[r2SCAN] Pd3ZnO6 in Cmmm, neutral vacancy on the Pd sublattice (V_Pd) (6-fold site), supercell size: 40 atoms: total spin magnetic moment of the cell = 3.926 Bohr magnetons, largest single-site spin moment (m_max) = 0.364 Bohr magnetons
[PBEsol] BaPdCl4 in Pbcn, Ag substituting for Pd (Ag_Pd), 1 of 4 replaced: total spin magnetic moment of the cell = 1 Bohr magnetons, largest single-site spin moment (m_max) = 0.341 Bohr magnetons
[r2SCAN] Rb2LiAsO4 in Cmc21, F substituting for O (F_O) (site 3 of 3), 1 of 24 replaced (remark: doubtful: the cell isn't fully relaxed): total spin magnetic moment of the cell = 1 Bohr magnetons, largest single-site spin moment (m_max) = 0.200 Bohr magnetons
[LDA] RbK2SbBr6 in R3, Se substituting for Br (site 2 of 2), 1 in 18: total spin magnetic moment of the cell = 1 Bohr magnetons, largest single-site spin moment (m_max) = 0.167 Bohr magnetons
[r2SCAN] KCuS in Pnma, Pb substituting for Cu (Pb_Cu), 1 of 8 replaced: total spin magnetic moment of the cell = 1 Bohr magnetons, largest single-site spin moment (m_max) = 0.185 Bohr magnetons
[r²SCAN+D3(BJ)-ATM] Ruddlesden-Popper Ba2ZrO4, Ir substituting for Zr (Ir_Zr), 1 of 5 replaced: total spin magnetic moment of the cell = 1 Bohr magnetons, largest single-site spin moment (m_max) = 0.514 Bohr magnetons
[rev-vdW-DF2] Ga8Te3Se5 in P3m1, Sb substituting for Se (Sb_Se) (site 5 of 5), with 6.67% antimony (remark: doubtful): total spin magnetic moment of the cell = 0.108 Bohr magnetons, largest single-site spin moment (m_max) = 0.020 Bohr magnetons
[PBEsol] Ga3Al4BN8 in Cm, neutral B interstitial (B_i), supercell size: 48 atoms: total spin magnetic moment of the cell = 1 Bohr magnetons, largest single-site spin moment (m_max) = 0.178 Bohr magnetons
[rVV10] Mg2NiBr6 in C2/m, S substituting for Br (S_Br) (next to 2 Mg and 1 Ni), 1 of 18 replaced: total spin magnetic moment of the cell = 5 Bohr magnetons, largest single-site spin moment (m_max) = 1.412 Bohr magnetons
[r2SCAN] pyrochlore Mn2Sb2O7, F substituting for O (F_O) (4-fold site), 1 of 28 replaced (remark: not the ground state; doubtful: the moment doesn't fit the electron count, so bands are partly filled on this k-mesh): total spin magnetic moment of the cell = 40.06 Bohr magnetons, largest single-site spin moment (m_max) = 4.446 Bohr magnetons
[HSE06] BeO in F-43m, Cl substituting for O (Cl_O), 1 of 27 replaced (remark: doubtful): total spin magnetic moment of the cell = 0.000 Bohr magnetons, largest single-site spin moment (m_max) = 0.000 Bohr magnetons
[LDA] MnN2Cl2 in C2/m, neutral N vacancy, 35-atom cell (remark: not the ground state): total spin magnetic moment of the cell = 38 Bohr magnetons, largest single-site spin moment (m_max) = 4.519 Bohr magnetons
[PBEsol] KLa2TaO6 in C2/m, Cl substituting for O (Cl_O) (site 1 of 4), 1 of 24 replaced: total spin magnetic moment of the cell = 1 Bohr magnetons, largest single-site spin moment (m_max) = 0.054 Bohr magnetons
[r2SCAN] SrAgP in P63/mmc, Ge substituting for P (Ge_P), 1 of 8 replaced (remark: doubtful: the moment doesn't fit the electron count, so bands are partly filled on this k-mesh): total spin magnetic moment of the cell = 0.548 Bohr magnetons, largest single-site spin moment (m_max) = 0.088 Bohr magnetons
[r²SCAN+rVV10] Cd2MnSbO6 in C2/m, Bi substituting for Cd (Bi_Cd), 1 of 8 replaced (remark: not the ground state): total spin magnetic moment of the cell = 17 Bohr magnetons, largest single-site spin moment (m_max) = 3.806 Bohr magnetons
[HSE06] NiAl2O4 in I41/amd, Te substituting for Al (Te_Al), 1 of 8 replaced: total spin magnetic moment of the cell = 7 Bohr magnetons, largest single-site spin moment (m_max) = 1.692 Bohr magnetons
[r2SCAN] α-MoO3 in Pnma, Ge substituting for Mo (Ge_Mo), with 12.5% germanium: total spin magnetic moment of the cell = 2 Bohr magnetons, largest single-site spin moment (m_max) = 0.845 Bohr magnetons
[PBEsol+SOC] M'-GdTaO4, La substituting for Gd (La_Gd), 1 of 4 replaced (remark: doubtful): total spin magnetic moment of the cell = 20.86 Bohr magnetons, largest single-site spin moment (m_max) = 6.744 Bohr magnetons, maximum absolute local orbital moment = 0.015 Bohr magnetons
[HISS] InCu3Ga4O8 in Pmm2, neutral vacancy on the O sublattice (V_O) (site 2 of 4), supercell size: 32 atoms (remark: doubtful): total spin magnetic moment of the cell = 0.500 Bohr magnetons, largest single-site spin moment (m_max) = 0.039 Bohr magnetons
[PBEsol] monoclinic La2SiO5, Hf substituting for La (Hf_La) (7-fold site), 1 of 8 replaced: total spin magnetic moment of the cell = 1 Bohr magnetons
[mBEEF] Gd2Ti2O7 pyrochlore, P substituting for O (P_O) (next to 4 Gd), 1 of 28 replaced: total spin magnetic moment of the cell = 57 Bohr magnetons, largest single-site spin moment (m_max) = 6.871 Bohr magnetons
[r²SCAN+rVV10] α-Co in P63/mmc, substitutional Zr impurity (Zr_Co), 1 of 36 replaced (remark: doubtful): total spin magnetic moment of the cell = 59.61 Bohr magnetons
[TM] InSb-I, Ta substituting for In (Ta_In), 1 of 16 replaced (remark: doubtful: the moment doesn't fit the electron count, so bands are partly filled on this k-mesh): total spin magnetic moment of the cell = 1.75 Bohr magnetons, largest single-site spin moment (m_max) = 0.995 Bohr magnetons
[PBEsol] Ta2SnO6 in C2/c, Nb substituting for Sn, 1 in 4: total spin magnetic moment of the cell = 3 Bohr magnetons, largest single-site spin moment (m_max) = 0.879 Bohr magnetons
[r²SCAN0] ScIn5N6 in P3m1, neutral vacancy on the In sublattice (V_In) (site 5 of 5), supercell size: 36 atoms: total spin magnetic moment of the cell = 3 Bohr magnetons, largest single-site spin moment (m_max) = 0.592 Bohr magnetons
[vdW-DF-cx] Na2NiO2 in Cmc21, Ga substituting for Ni, 1 in 6: total spin magnetic moment of the cell = 1 Bohr magnetons, largest single-site spin moment (m_max) = 0.342 Bohr magnetons
[HSE06] HfCoAl2 in P4/mmm, Ta substituting for Hf (Ta_Hf), 1 of 8 replaced (remark: doubtful): total spin magnetic moment of the cell = 7.825 Bohr magnetons
[vdW-DF-C09] PdSeO3, P substituting for O (P_O) (3-fold site) in a sheet, 1 of 18 replaced: total spin magnetic moment of the cell = 1 Bohr magnetons, largest single-site spin moment (m_max) = 0.444 Bohr magnetons
[MGGAC] LiB6C in Amm2, Be substituting for Li (Be_Li), 1 of 8 replaced (remark: doubtful: the moment doesn't fit the electron count, so bands are partly filled on this k-mesh): total spin magnetic moment of the cell = 0.757 Bohr magnetons, largest single-site spin moment (m_max) = 0.118 Bohr magnetons
[LDA+U] Mg3Ni5O8 in R-3m, Cu substituting for Ni (Cu_Ni) (site 1 of 3), 1 of 10 replaced (remark: not the ground state): total spin magnetic moment of the cell = 17 Bohr magnetons, largest single-site spin moment (m_max) = 1.698 Bohr magnetons
[r2SCAN] Ba2NbN3 in C2/c, neutral vacancy on the N sublattice (V_N) (site 2 of 4), supercell size: 24 atoms (remark: doubtful: the moment doesn't fit the electron count, so bands are partly filled on this k-mesh): total spin magnetic moment of the cell = 0.503 Bohr magnetons, largest single-site spin moment (m_max) = 0.045 Bohr magnetons
[r²SCAN+D3(BJ)-ATM] CuC2N3 in Cmcm, Sn substituting for Cu, 1 in 6 (remark: doubtful: the cell isn't fully relaxed): total spin magnetic moment of the cell = 0.625 Bohr magnetons, largest single-site spin moment (m_max) = 0.087 Bohr magnetons